Within a learned potential, on slabs that it relaxed and DFT didn't, La2Co2Si2I [I4/mmm] is found to have a mean surface energy of the equilibrium shape, from slabs that a learned potential relaxed and DFT didn't of 0.54 J/m², a share of the equilibrium shape on its main form of face, from slabs that a learned potential relaxed and DFT didn't of 69 %, a flatness of the equilibrium shape, from slabs that a learned potential relaxed and DFT didn't of 4.73, an elongation of the equilibrium shape, from slabs that a learned potential relaxed and DFT didn't of 1 and a sphericity of the equilibrium shape, from slabs that a learned potential relaxed and DFT didn't of 0.64.

Within a learned potential, on slabs that it relaxed and DFT didn't, Cu₄NaSb [F4̄3m] (face: (1 0 0)) is found to have a mean surface energy of the equilibrium shape, from slabs that a learned potential relaxed and DFT didn't of 1.14 J/m², a share of the equilibrium shape on its main form of face, from slabs that a learned potential relaxed and DFT didn't of 46 %, a flatness of the equilibrium shape, from slabs that a learned potential relaxed and DFT didn't of 1, an elongation of the equilibrium shape, from slabs that a learned potential relaxed and DFT didn't of 1, a sphericity of the equilibrium shape, from slabs that a learned potential relaxed and DFT didn't of 0.98 and a share of the equilibrium shape on {100}, from slabs that a learned potential relaxed and DFT didn't of 20 %.

Mg₂O₈Ti₃ [P4₃32] was studied in a learned potential, on slabs that it relaxed and DFT didn't, where its mean surface energy of the equilibrium shape, from slabs that a learned potential relaxed and DFT didn't equals 1.08 J/m², its share of the equilibrium shape on its main form of face, from slabs that a learned potential relaxed and DFT didn't equals 90 %, its flatness of the equilibrium shape, from slabs that a learned potential relaxed and DFT didn't equals 1, its elongation of the equilibrium shape, from slabs that a learned potential relaxed and DFT didn't equals 1 and its sphericity of the equilibrium shape, from slabs that a learned potential relaxed and DFT didn't equals 0.93.

CsCuS₃Te [C2/m] was studied in a learned potential, on slabs that it relaxed and DFT didn't, where its mean surface energy of the equilibrium shape, from slabs that a learned potential relaxed and DFT didn't equals 0.16 J/m², its share of the equilibrium shape on its main form of face, from slabs that a learned potential relaxed and DFT didn't equals 38 %, its flatness of the equilibrium shape, from slabs that a learned potential relaxed and DFT didn't equals 1.11, its elongation of the equilibrium shape, from slabs that a learned potential relaxed and DFT didn't equals 1.02 and its sphericity of the equilibrium shape, from slabs that a learned potential relaxed and DFT didn't equals 0.89.

Ca2MnAsN [P4/mmm] was studied in a learned potential, on slabs that it relaxed and DFT didn't, where its mean surface energy of the equilibrium shape, from slabs that a learned potential relaxed and DFT didn't equals 1.03 J/m², its share of the equilibrium shape on its main form of face, from slabs that a learned potential relaxed and DFT didn't equals 43 %, its flatness of the equilibrium shape, from slabs that a learned potential relaxed and DFT didn't equals 1, its elongation of the equilibrium shape, from slabs that a learned potential relaxed and DFT didn't equals 1.11 and its sphericity of the equilibrium shape, from slabs that a learned potential relaxed and DFT didn't equals 0.93.

Cd₉Hg₂ [P6̄m2] was studied in a learned potential, on slabs that it relaxed and DFT didn't, where its mean surface energy of the equilibrium shape, from slabs that a learned potential relaxed and DFT didn't equals 0.57 J/m², its share of the equilibrium shape on its main form of face, from slabs that a learned potential relaxed and DFT didn't equals 53 %, its flatness of the equilibrium shape, from slabs that a learned potential relaxed and DFT didn't equals 1.29, its elongation of the equilibrium shape, from slabs that a learned potential relaxed and DFT didn't equals 1 and its sphericity of the equilibrium shape, from slabs that a learned potential relaxed and DFT didn't equals 0.87.

Within a learned potential, on slabs that it relaxed and DFT didn't, B₁₄ClMg₆O₂₉P [F23] is found to have a mean surface energy of the equilibrium shape, from slabs that a learned potential relaxed and DFT didn't of 1.12 J/m², a share of the equilibrium shape on its main form of face, from slabs that a learned potential relaxed and DFT didn't of 100 %, a flatness of the equilibrium shape, from slabs that a learned potential relaxed and DFT didn't of 1, an elongation of the equilibrium shape, from slabs that a learned potential relaxed and DFT didn't of 1 and a sphericity of the equilibrium shape, from slabs that a learned potential relaxed and DFT didn't of 0.90.

Within a learned potential, on slabs that it relaxed and DFT didn't, PbS₂ (lead(IV) sulfide) [I4/mcm] is found to have a mean surface energy of the equilibrium shape, from slabs that a learned potential relaxed and DFT didn't of 0.45 J/m², a share of the equilibrium shape on its main form of face, from slabs that a learned potential relaxed and DFT didn't of 63 %, a flatness of the equilibrium shape, from slabs that a learned potential relaxed and DFT didn't of 1.27, an elongation of the equilibrium shape, from slabs that a learned potential relaxed and DFT didn't of 1 and a sphericity of the equilibrium shape, from slabs that a learned potential relaxed and DFT didn't of 0.93.

Within a learned potential, on slabs that it relaxed and DFT didn't, Se₉Sn₅ [R3̄m] is found to have a mean surface energy of the equilibrium shape, from slabs that a learned potential relaxed and DFT didn't of 0.27 J/m², a share of the equilibrium shape on its main form of face, from slabs that a learned potential relaxed and DFT didn't of 44 %, a flatness of the equilibrium shape, from slabs that a learned potential relaxed and DFT didn't of 2.02, an elongation of the equilibrium shape, from slabs that a learned potential relaxed and DFT didn't of 1 and a sphericity of the equilibrium shape, from slabs that a learned potential relaxed and DFT didn't of 0.83.

AgSe₄Ta₂ [Pmc2₁] was studied in a learned potential, on slabs that it relaxed and DFT didn't, where its mean surface energy of the equilibrium shape, from slabs that a learned potential relaxed and DFT didn't equals 0.77 J/m², its share of the equilibrium shape on its main form of face, from slabs that a learned potential relaxed and DFT didn't equals 37 %, its flatness of the equilibrium shape, from slabs that a learned potential relaxed and DFT didn't equals 1.54, its elongation of the equilibrium shape, from slabs that a learned potential relaxed and DFT didn't equals 1.04 and its sphericity of the equilibrium shape, from slabs that a learned potential relaxed and DFT didn't equals 0.89.